Ga2O3 in the amorphous state, Ga atom (neighbours O at 1.85, 1.88, 1.90 and 1.97 Å; nearest metal Ga at 2.71 Å; 1.87 Å from the defect) at an O vacancy (charge +1; the missing O was bonded to 3 Ga; nearest metals Ga at 1.8 Å, Ga at 1.9 Å, Ga at 2.6 Å, Ga at 3.1 Å and Ga at 3.5 Å) by r2SCAN meta-GGA (remark: a learned potential made the glass; this form is never the stable one in HSE06) → s contribution to the local spin moment in the PAW sphere 0.018 electrons, p-electron spin moment of the atom within its PAW sphere 0.024 electrons, d contribution to the atomic spin moment inside the PAW sphere 0.009 electrons
F-substituted β-Si3N4(0001) (6.0 F/nm² and 6.0 NH/nm² before substitution, 2.7 N/nm² removed, 3 F added per N removed), reaction N(surface) + 3 HF(g) → 3 F(surface) + NH3(g), simulation cell with a 1.50 nm² cross-section parallel to the surface by HSE06//r2SCAN+rVV10 (remark: not checked against measurements; a rebuilt layer, which a real surface needn't reach; this coverage is unstable against its neighbours, or a lower structure was missed) → average reaction energy from zero to this coverage -1.95 eV, average reaction energy from 2.0 per nm² to this coverage -1.01 eV
tetragonal (P42/nmc) ZrO2 with Sn on 12.5% of the cation sites, stress-free, one quasi-random Zr28Sn4O64 cell by HSE06 on r2SCAN+rVV10 geometries (remark: not checked against measurements) → HOMO energy relative to the polar Pca2_1 phase, anion-aligned -0.14 eV, conduction band minimum relative to that of the polar Pca21 phase (aligned at the anions) 0.04 eV
freestanding (110)-oriented cubic Fm-3m ZrO2 thin film with a thickness of 12 cation layers, both faces clean, not allowed to lower its symmetry by one-shot HSE06 on r2SCAN+rVV10 orbitals and geometries (remark: not checked against measurements; keeps its phase only while its symmetry is held; the k-mesh can miss a band edge) → average bulk-based EA of the two surfaces 1.25 eV
H_i in a-In-Zn-O (In:Zn = 1:3), structure 6, 153 atoms per cell by HSE06 (relaxed in HSE06) + transition-state theory with r2SCAN prefactors (remark: a learned potential made the glass; the activation energy is too high, to judge by measurements) → activation energy of the defect's diffusivity at charge +1, 100 to 400 °C 1.53 eV, lg(D0 / cm² s⁻¹), charge state +1, Arrhenius fit over 100–400 °C -1.3
amorphous MoO3 with an OH density of 4.1 nm⁻², as a model of native Mo oxide, reaction O-H* + HfCp2Cl2 → O-Hf(C5H5)Cl2* + CpH (HfCp2Cl2 = dichlorobis(cyclopentadienyl)hafnium), cell footprint 1.46 nm² by optB88-vdW//r2SCAN+rVV10 (remark: not checked against measurements; includes a surface proton's move; one patch of a glass that a learned potential made) → energy of the separated products relative to the separated reactants -0.81 eV
oxygen vacancy in amorphous gallium–zinc oxide (Ga:Zn atomic ratio 2:1), mean of the samples by HSE06 hybrid DFT (remark: a learned potential made the glass; not checked against measurements) → minimax barrier for long-range diffusion starting at the lowest-energy site, charge state +2 1.62 eV
polar orthorhombic Hf0.5Zr0.5O2 (space group 29) with cation-site Ca at 3.12% and compensating O vacancies on 1.56% of the O sublattice, epitaxial constraint: polar phase (111), biaxial strain +2%, orientation of lowest energy for this phase, 1 SQS, Zr16Hf15CaO63 by DFT-LDA (remark: not checked against measurements) → energy referenced to the polar Pca21 film 0.0 meV per formula unit
Ce-doped HfO2 in the polar Pca2₁ phase, 12.5% of cation sites, with the dopants aggregated on neighbouring sites, zero external stress, Hf28Ce4O64 periodic cell, one domain, index 1 for the long axis and 3 for the polar axis, pointing along P relative to fluorite by r2SCAN meta-GGA (remark: not checked against measurements) → C11 348 GPa, C22 398 GPa, C33 392 GPa, C23 136 GPa, C13 111 GPa, C12 140 GPa
Al0.25Ga0.75N grown pseudomorphically on GaN(0001), Ga atom (bonded to 1 H at 1.83 Å and 4 N at 1.99 to 2.02 Å; bonded to the added H; 1.6 Å into the Al0.25Ga0.75N from the interface at the Ga face (0001) of GaN) at interstitial H (charge -1; 2.3 Å into the Al0.25Ga0.75N from the interface at the Ga face (0001) of GaN) in a stack by r2SCAN ΔSCF on HSE06 geometries (remark: atoms' shifts narrowly missed their lab check; one small model of the interface; the alloy is an ordered stand-in; includes this model's interface dipole) → Ga 2p core-level shift relative to the mean binding energy inside defect-free GaN -0.60 eV
lanthanum interstitial in amorphous Ga2O3, charge q = +3, EF − E_VBM = Eg/2, mean of the per-cell minimum-energy sites by HSE06 on r2SCAN geometries (remark: not checked against measurements; a learned potential made the glass) → E_sol (ref. free La atom) -11.77 eV
bare Ru(0001), reaction [C6H17N2Si]* + Ru(EtCp)(NC4H4) → EtCp* + [C6H17N2Si]Ru(NC4H4)* (Ru(EtCp)(NC4H4) = (ethylcyclopentadienyl)(pyrrolyl)ruthenium) at a full inhibitor layer of bis(dimethylamino)dimethylsilane (bound by SiMe2(NMe2)2 → SiC6H17N2* + ½ H2; 1.9 per nm²), 1.57 nm² cell, gas at 10 Pa by transition-state theory on r2SCAN+rVV10 (remark: not checked against measurements; from a constrained structure, not a true saddle; with estimated vibrations) → log10 of the prefactor of the reaction from the adsorbed state in s⁻¹ at 250 °C 12.6, log10(k/s⁻¹) from the adsorbed state at 250 °C -27.0
a-InGaZnO4 (cooling rate 270 K/ps), O atom (bonded to 1 In, 1 Ga and 2 Zn; 3.66 Å from the defect) at an O vacancy (charge 0; the missing O was bonded to 1 In and 2 Zn; nearest metals Zn at 1.4 Å, In at 1.7 Å, Zn at 1.8 Å, In at 3.2 Å and Zn at 3.5 Å) by r2SCAN meta-GGA (remark: not checked against measurements; a learned potential made the glass; the structure isn't a minimum in HSE06; with the core hole its sign may differ) → O 1s BE shift (initial state only) vs. mean O BE of the defect-free film 0.12 eV, ΔEB(O 1s, initial state) with respect to the same site in the defect-free cell -0.08 eV
H-covered 4H-SiC(000-1) with bilayer steps, reaction Cl(g) + H* → HCl(g) (abstraction by a radical) at a surface Si atom at a step's edge, 2.62 nm² cell by ωB97M-V//r2SCAN+rVV10 with a CCSD(T) cluster correction (remark: not checked against measurements; a carrier lies partly on the slab's underside) → overall reaction energy, from separated reactants to separated products -0.47 eV
zinc-blende gallium arsenide in F-43m, cubic, Pd substituting for Ga (PdGa), defect charge of -1 by r2SCAN meta-GGA (remark: rough, as its electronic state depends on the k-points; rough, as an atom is too loosely held to be harmonic; sensitive to a small gap between the defect's levels) → Pd–As stretching force constant for the 3 nearest As neighbors 6.0 eV/Å², bond-stretching force constant k between Pd and its 4th closest As atom 5.2 eV/Å²
gas-phase reaction Ta(OtBu)5 → Ta(OH)(OtBu)4 + Me2C=CH2 by transition-state theory on r2SCAN-D4//ωB97M-V (remark: not checked against measurements) → log10(k∞/s⁻¹) at 200 °C -7.1, log10(k∞/s⁻¹) at 300 °C -3.5, log10(k∞/s⁻¹) at 400 °C -0.9